Calculated properties

Zr2N (P-3m1) | r²SCAN (remark: the magnetic order is undecided) | maximum local moment m_max: 0.08 μB | magnetization: 0.13 T | unsigned degree of spin polarisation at EF: 41 %
Al₀.₅Si₀.₅O₁.₂₇N₀.₃₂ on top of 4H-SiC | r²SCAN (remark: a learned potential made the glass) | insulator mass density ρ: 2.52 g/cm³ | optical permittivity of the dielectric: 2.60
In0.8125Al0.125Ga0.0625As/In0.625Al0.375As on In0.875Al0.125As(001) | HSE06+SOC | conduction-band offset (second layer minus the first layer): 0.316 eV | valence-band offset (first layer minus the second layer): 0.0721 eV | computed band gap of the first layer: 0.559 eV | computed band gap of the second layer: 0.947 eV
Fm-3m CaO(100) on P21/c La2SiO5(100) | r2SCAN+rVV10 | work of separation per unit area: 0.811 J/m² | shortest film–substrate distance: 2.40 angstrom | potential step due to the interface dipole: -0.196 eV
Ca₂MgP₂ (Cmc2₁) | r²SCAN | bulk elastic modulus: 53 GPa
Fd-3m NdPt2(110) on P42/mnm ZnF2(100) | r2SCAN+rVV10 | shortest film–substrate distance: 2.34 angstrom | potential step due to the interface dipole: -1.21 eV
CuGaS₂(110) on a cubic ZnS(110) substrate | r2SCAN+rVV10 | work of separation per unit area: 1.31 J/m² | shortest film–substrate distance: 2.28 angstrom | potential step due to the interface dipole: 0.164 eV
KF(100) on a BeO(101̄0) substrate | r2SCAN+rVV10 | work of separation per unit area: 0.568 J/m² | shortest film–substrate distance: 1.61 angstrom | potential step due to the interface dipole: -2.50 eV
RbBr(100) on a Na₃AgO₂(001) substrate | r2SCAN+rVV10 | work of separation per unit area: 0.382 J/m² | shortest film–substrate distance: 2.72 angstrom | potential step due to the interface dipole: 0.716 eV
Fd-3m Si(110) on I41/amd SrCu2O2(100) | r2SCAN+rVV10 with HSE06 band edges | valence-band offset (film minus the substrate): 1.02 eV | conduction-band offset (film minus the substrate): -0.958 eV
Fd-3m ScNi2(100) on Fm-3m CaO(100) | r2SCAN+rVV10 | shortest film–substrate distance: 1.93 angstrom | potential step due to the interface dipole: 2.86 eV
Gd₂O₃(110) deposited on Sb₂S₃(100) | r2SCAN+rVV10 with HSE06 band edges (remark: 4f levels left out) | valence-band offset (film minus the substrate): -1.52 eV | conduction-band offset (film minus the substrate): 2.09 eV
PdTe(101̄0) on a ZnGa₂O₄(110) substrate | r2SCAN+rVV10 | shortest film–substrate distance: 2.05 angstrom | potential step due to the interface dipole: -0.776 eV
NaBr(100) deposited on LaOS(201) | r2SCAN+rVV10 with HSE06 band edges | valence-band offset (film minus the substrate): -2.88 eV | conduction-band offset (film minus the substrate): -0.0573 eV
NaBr(100) deposited on CsGeI₃(112̄0), lattice match 2 | r2SCAN+rVV10 with HSE06 band edges | valence-band offset (film minus the substrate): -1.61 eV | conduction-band offset (film minus the substrate): 2.66 eV
Fd-3m Ti2C(100) on F-43m SiC(100) | r2SCAN+rVV10 with HSE06 band edges (remark: this method failed a lab check: a barrier's change between two metals on one substrate) | n-type barrier height: 0.0512 eV | p-type barrier height: 2.17 eV